| crystal | space group | case | functional | remark | result |
|---|---|---|---|---|---|
| monoclinic hafnium oxide | - | Rh on the Hf site (Rh(Hf)), net spin moment: 1 μB for charge 0, 0 μB for charge -1 | r²SCAN | such barriers missed their lab check, and real ones can be far lower | classical barrier to electron trapping by the defect in charge state 0, from configuration-coordinate curves 1.60 eV; Marcus barrier height for electron trapping at the defect with charge 0 2.03 eV |
| quartz (silica) | P3_221, No. 154 | defect pair of H in an interstitial position and Mg on the Si site (H(i)–Mg(Si)), spin state with total moment 0 μB for defect charge +1 and 1 μB for defect charge 0, metastable form of the defect at charge +1 | HISS | it has rearranged away from the named sites; a lower electronic state was found; one vibration describes it poorly; from an extrapolated curve; such barriers missed their lab check, and real ones can be far lower | classical barrier to electron trapping by the defect in charge state +1, from configuration-coordinate curves 0.14 eV |